Simulation summary

With DFT (PBE), we obtain for a (101̄0)-oriented slab of ZnO (t ≈ 14 Å, outermost Zn atoms replaced with Cd) a mean NN distance of 1.997 Å, a thickness d from the bottommost to the topmost atom of 12.61 Å and a distance from a substituted site to the nearest host atom in the film of 2.102 Å.

With HSE06@PBE, we obtain for monoclinic In₃Ga₂AlP₆ [C2] a calculated direct band gap of 2.006 eV.

Calculations on a (112̄0)-oriented surface of rhombohedral In₂PAs [R3m] (slab thickness = 6.3 Å) with DFT (r2SCAN) yield an E_vac − E_CBM of 4.52 eV.

Calculations on an ultrathin sheet of Hf₄SeS₇ with TPSS yield a VBM depth below vacuum of 6.24 eV.

Calculations on the (101) surface of L10 NiPt [P4/mmm] (8.7 Å film) with CHGNet 0.3.0 (machine-learned potential) yield a surface energy γ of 1.24 J/m^2.

With DFT (PBE), we obtain for a (0 1 0)-oriented surface of orthorhombic PdNiGe₂ [Pmc2₁] (slab thickness = 6.0 Å) a work function of 4.27 eV.

Calculations on a nitrogen atom occupying an oxygen lattice site (N_O) (site 2 of 10) in monoclinic Ta₂NbVO₁₀ [Pm] (dopant: N, 10%) with DFT (r2SCAN) yield a total magnetic moment per cell of 0.944 μ_B.

With hybrid DFT (HSE06), we obtain for a (0 0 1)-oriented surface of rutile SnO₂ (slab thickness = 6.5 Å) an E_vac − E_CBM of 5.93 eV. Measurements on SnO2 (P42/mnm) find an electron affinity of 4.45 eV.

Calculations on the (001) surface of B20 CoSi [P213] (8.8 Å film) with DFT (PBEsol) yield a mean NN distance of 2.295 Å, a slab thickness d between the centres of the outermost atoms of 7.311 Å and a smallest interatomic separation of 2.271 Å.

Calculations on a neutral germanium monovacancy (V_Ge) in rutile GeO₂ (supercell size: 24 atoms) with DFT (LDA) (remark: doubtful: the moment doesn't fit the electron count, so bands are partly filled on this k-mesh) yield a total magnetic moment per cell of 3.656 μ_B and a largest single-site spin moment (m_max) of 0.359 μ_B.

Calculations on a neutral cobalt monovacancy (V_Co) (site 2 of 2) in hexagonal TaNbCo₆ [P6̄m2] (24-site supercell, all Δμ = 0 relative to the elemental phases) with DFT (PBEsol) yield a ΔE_f of 2.11 eV.

Calculations on the (100) surface of ThRhSi3 [I4mm] (4.2 Å film) with DFT (PBEsol) (remark: doubtful) yield an electronic DOS in a window of about ±0.2 eV centered on the Fermi energy of 0.494 states/eV per atom.